First-principles data

Formula	Space group	Theory	Result
IrLa₂Rh₃Sb₄	P4̄m2	r2SCAN	sizes of spin moments (with spin-orbit coupling, Ir) 0.28 μB; net spin moment (with spin-orbit coupling) 0.69 μB per formula unit
EuO₆SbSr₂	R3̄	r2SCAN	sizes of spin moments (with spin-orbit coupling, Eu) 5.89 μB; net spin moment (with spin-orbit coupling) 5.98 μB per formula unit
AcCrO₆Sb	Cc	r2SCAN+U	sizes of spin moments (with spin-orbit coupling, Cr) 1.69 μB
Br₂FPu	P6₃/mmc	r2SCAN+rVV10	sizes of spin moments (with spin-orbit coupling, Pu) 4.29 μB; net spin moment (with spin-orbit coupling) 4.84 μB per formula unit
Cs3CeBi2S6	C2/m	r2SCAN+rVV10	sizes of spin moments (with spin-orbit coupling, Ce) 0.99 μB; net spin moment (with spin-orbit coupling) 0.99 μB per formula unit
NiPtRhZn	F4̄3m	r2SCAN	sizes of spin moments (with spin-orbit coupling, Ni) 1.08 μB; sizes of spin moments (with spin-orbit coupling, Rh) 0.68 μB; sizes of spin moments (with spin-orbit coupling, Pt) 0.27 μB; net spin moment (with spin-orbit coupling) 1.90 μB per formula unit
Ag₃BiBr₂Cl₆	C2/m	r2SCAN+rVV10	sizes of spin moments (with spin-orbit coupling, Br) 0.17 μB
Cr₃Te₆Tl₂	C2/m	r2SCAN+rVV10	sizes of spin moments (with spin-orbit coupling, Cr) 3.15 μB; sizes of spin moments (with spin-orbit coupling, Te) 0.16 μB; net spin moment (with spin-orbit coupling) 8.62 μB per formula unit
Nb₂Se₄Ta	C2/m	r2SCAN	sizes of spin moments (with spin-orbit coupling, Ta) 0.49 μB
Mn₂O₆Pu	Pnnm	r2SCAN+U	sizes of spin moments (with spin-orbit coupling, Mn) 3.38 μB; sizes of spin moments (with spin-orbit coupling, Pu) 1.87 μB; net spin moment (with spin-orbit coupling) 9.89 μB per formula unit
Cl₈CuMn₂Sn	P2/m	r2SCAN+U	sizes of spin moments (with spin-orbit coupling, Cu) 0.50 μB; sizes of spin moments (with spin-orbit coupling, Mn) 4.45 μB; net spin moment (with spin-orbit coupling) 9.00 μB per formula unit
Ba2NpZrO6	C2/m	r2SCAN	sizes of spin moments (with spin-orbit coupling, Np) 2.44 μB
Sn3MoF9	Cc	r2SCAN+U	sizes of spin moments (with spin-orbit coupling, Mo) 1.76 μB; net spin moment (with spin-orbit coupling) 3.00 μB per formula unit
FeIrNiO₆	P3̄1c	r2SCAN+U	sizes of spin moments (with spin-orbit coupling, Ni) 1.59 μB; sizes of spin moments (with spin-orbit coupling, Fe) 3.85 μB; sizes of spin moments (with spin-orbit coupling, Ir) 0.58 μB; sizes of spin moments (with spin-orbit coupling, O) 0.17 μB; net spin moment (with spin-orbit coupling) 4.48 μB per formula unit
K₂NpO₆Sn	Fm3̄m	r2SCAN	sizes of spin moments (with spin-orbit coupling, Np) 0.94 μB
AgPt₆V	P4/mmm	r2SCAN	sizes of spin moments (with spin-orbit coupling, V) 1.22 μB